Simulation summary

compound & space group & case & method & remark & result \\
\hline
Si & - & complex of a substitutional Te impurity and a substitutional Pt impurity, net spin 0 μB at charge +2 and 1 μB at charge +1 & HSE06 & such barriers missed their lab check, and real ones can be far lower & Marcus capture barrier (electron capture at charge +2) 1.03 eV; classical capture barrier from the configuration-coordinate curves (hole capture at charge +1) 0.02 eV; Marcus capture barrier (hole capture at charge +1) 0.02 eV \\
bixbyite In$_2$O$_3$ & Ia$\bar{3}$ & complex of an In-site vacancy and Sn substituting for In, on the In site with 6 O neighbours at a mean 2.18 Å and the In site with 6 O neighbours at a mean 2.19 Å, net spin 1 μB at charge +1 and 0 μB at charge 0 & r2SCAN & one charge is never the lowest (negative U); a lower electronic state was found; the host also self-traps holes; such barriers missed their lab check, and real ones can be far lower & Marcus capture barrier (hole capture at charge 0) 0.00 eV \\
anatase (TiO$_2$) & - & Mg substituting for Ti, net spin 1 μB at charge +1 and 0 μB at charge 0 & HSE06 & the same atoms are lower as another defect; from an extrapolated curve; such barriers missed their lab check, and real ones can be far lower & Marcus capture barrier (electron capture at charge +1) 0.37 eV \\
cubic diamond (C) & - & substitutional Zr impurity, net spin 1 μB at charge +1 and 0 μB at charge 0 & HISS & such barriers missed their lab check, and real ones can be far lower & Marcus capture barrier (hole capture at charge 0) 0.18 eV \\
zinc-blende SiGe & F-43m & B on Si's site next to a vacancy of Si, an ordered alloy, net spin 1 μB at charge 0 and 2 μB at charge -1 & DD-r2SCAN & the spin is unsure; such barriers missed their lab check, and real ones can be far lower & Marcus capture barrier (electron capture at charge 0) 1.05 eV; Marcus capture barrier (hole capture at charge -1) 0.16 eV \\
wurtzite GaN & P63mc & interstitial Ta, net spin 0 μB at charge +3 and 1 μB at charge +2 & HSE06 & the same atoms are lower as another defect; such barriers missed their lab check, and real ones can be far lower & Marcus capture barrier (electron capture at charge +3) 0.05 eV; classical capture barrier from the configuration-coordinate curves (hole capture at charge +2) 2.33 eV; Marcus capture barrier (hole capture at charge +2) 0.98 eV \\
β-Si$_3$N$_4$ & - & complex of an O interstitial and Hf substituting for Si, net spin 1 μB at charge -1 and 0 μB at charge -2, in a metastable form at charge -1 & DD-r2SCAN & one charge is never the lowest (negative U); such barriers missed their lab check, and real ones can be far lower & Marcus capture barrier (hole capture at charge -2) 0.60 eV \\
zircon-type HfSiO$_4$ & - & Zn substituting for Hf, net spin 1 μB at charge -1 and 0 μB at charge -2 & HISS & one charge is never the lowest (negative U); the carrier changes its orbital on the way; such barriers missed their lab check, and real ones can be far lower & Marcus capture barrier (hole capture at charge -2) 0.01 eV \\